formula & space group & system & method & remark & result \\
\hline
MnFeCo & I4mm & -2% uniaxial strain along [100] & GGA-PBEsol & doubtful & lattice constant c 8.593 angstrom \\
Li2TaNbO6 & R3 & -1.5% biaxial strain in the (11-20) plane & GGA-PBEsol & - & lattice constant c 13.59 angstrom; density 6.189 g/cm³; mean NN distance 1.922 angstrom; min. Nb–1NN distance 1.890 angstrom; distance from Nb to its farthest first-shell neighbor 2.089 angstrom; strain component in the direction normal to (11-20) 0.950 % \\
MgZnO2 & R-3m & +2% uniaxial strain along [1-100] & GGA-PBEsol & - & lattice constant c 14.56 angstrom; density 5.244 g/cm³; mean NN distance 2.106 angstrom; min. O–1NN distance 2.099 angstrom; distance from O to its farthest first-shell neighbor 2.186 angstrom; ⟨ε_⊥⟩ -0.503 % \\
PCl3 & P63 & - & r2SCAN+D3(BJ) & doubtful & lattice constant c 6.284 angstrom \\
CoCuAl2 & R3m & +2% biaxial strain in the (10-10) plane & GGA-PBE & - & lattice constant c 25.19 angstrom; density 5.340 g/cm³; mean NN distance 2.519 angstrom; min. Al–1NN distance 2.456 angstrom; distance from Al to its farthest first-shell neighbor 2.910 angstrom; strain component in the direction normal to (10-10) -2.002 % \\
TiMoN2 & P3m1 & -4.5% biaxial strain in the (10-10) plane & GGA-PBEsol & - & lattice constant c 15.74 angstrom; density 7.842 g/cm³; mean NN distance 2.082 angstrom; min. Mo–1NN distance 2.120 angstrom; distance from Mo to its farthest first-shell neighbor 2.144 angstrom; strain component in the direction normal to (10-10) 3.773 % \\
GaAl2 & I4/mmm & at 2.5 GPa & GGA-PBEsol & doubtful & lattice constant c 11.70 angstrom \\
Sc4InN5 & R-3m & -1.5% uniaxial strain along [11-20] & r²SCAN & - & lattice constant c 39.26 angstrom; density 5.218 g/cm³; mean NN distance 2.247 angstrom; min. In–1NN distance 2.295 angstrom; distance from In to its farthest first-shell neighbor 2.325 angstrom; ⟨ε_⊥⟩ 0.317 % \\